First-principles data

AlBN2 in Pmc21 | PBEsol | heat of formation -1.2 eV atom⁻¹
MnFe2Co in Cmmm | PET-OMat-S (machine-learned potential) | atomic volume 11 Å³ per atom
Si2CGe in R3m, (11-20) face, 5.0 Å thick film | revPBE (remark: doubtful) | density of states within about 0.2 eV of the Fermi energy 0.319 states/eV per atom
HfWO4 in P-1 | PBE (remark: without LO-TO splitting) | top zone-centre optical mode 707 cm-1
Ni4GeSi, (010) slab, roughly 10 angstroms thick, using the ordered phase's crystallographic axes, outermost germanium atoms replaced by tin | PBEsol | density of states within about 0.2 eV of the Fermi energy 0.631 states/eV per atom
rutile VO2, tungsten incorporated on the vanadium sublattice, doped with 25% tungsten | LDA | a-axis lattice constant 4.622 Å | c lattice constant 2.733 Å | average bond length at the dopant site (6 nearest neighbors) 1.949 Å | ΔV/V (per-atom volumes) 4.298 %
Sc2Y2AlN5 in R3m, neutral vacancy on the yttrium sublattice (site 2 of 2), 30-atom supercell | PBE (remark: doubtful: the moment doesn't fit the electron count, so bands are partly filled on this k-mesh) | net spin magnetisation per cell 1.264 μB | largest local magnetic moment (spin contribution) 0.176 μB
zabuyelite (Li2CO3) in C2/c, (001) face, 11.5 Å thick film | RPBE | ionization energy 5.9 eV
CoAgAl in P3m1, Pb substituting for Ag, 1 in 9 | PBEsol | density of states within about 0.4 eV of the Fermi energy 0.781 states/eV per atom | spin polarisation of the electronic states near the Fermi level -35.82 % | net spin magnetisation per cell 8.059 μB | largest local magnetic moment (spin contribution) 1.101 μB
YbH2 in Pnma, (110) surface, 5.9 Å film | PBEsol | E_surf 1.0 J m⁻²
In4AlP2As3 in C2 | PBEsol | incompressibility 64 GPa
VSn2 in Fddd, (010) face, 7.1 Å thick film | PBE | E_surf 1.0 J m⁻²
Ga2PAs in P3m1, (11-20) surface, 9.8 Å film | PBEsol | average nearest-neighbor distance 2.365 Å | separation of the film's two opposite outermost atomic planes 8.440 Å | minimum atomic pair distance r_min 2.286 Å
Hg3Zn2SeTe4 in R3m, (11-20) face, 8.8 Å thick film | LDA | ionization energy 5.2 eV
HgZnSe2 in R3m, gold incorporated on the mercury sublattice, on 1 of 7 sublattice sites | RPBE | theoretical E_LUMO − E_HOMO 0.000 eV
W2S3Se in P2/m | GLLB-SC (remark: doubtful) | CBM effective mass 0.58 m₀
KLaMoO4 in P4/nmm, gallium incorporated on the molybdenum sublattice, on 1 of 4 sublattice sites | PBEsol | a-axis lattice constant 3.915 Å | c lattice constant 13.16 Å | average bond length at the dopant site (6 nearest neighbors) 2.091 Å | ΔV/V (per-atom volumes) -0.624 %
L12 Ni3Fe in Pm-3m, (111) face, 8.1 Å thick film | PBE | magnetization M 1.2 μ_B/atom
LiSiNO in Pca21, (100) face, 7.9 Å thick film | HSE06@PBE | CBM depth below vacuum 2.0 eV
Be2Zn3S2Te3 in Cm | revPBE | CBM effective mass 0.18 m₀
1T-SnSe2, atomically thin sheet, 4L | PBE+D3(BJ) | theoretical smallest valence-to-conduction band gap at the same k-point 0.890 eV [expt.: bulk SnSe2 (CdI2 type, P-3m1): smallest direct gap = 1.97 eV (single crystal, 77 K, allowed direct transitions, optical absorption edge)]
GaSe, neutral Ga vacancy in a sheet, 36-atom cell | HSE06 | theoretical max. energy gap near EF 1.357 eV | largest local magnetic moment (spin contribution) 0.040 μB
LaPtGe in I41md, (110) face, 7.5 Å thick film | PBEsol | density of states within about 0.2 eV of the Fermi energy 0.734 states/eV per atom
GaP in R3m, Cd substituting for Ga, under +1.6% of biaxial strain in the (111) plane, 1 in 16 | PET-OMAD-S (machine-learned potential) | ΔE_sub 1.1 eV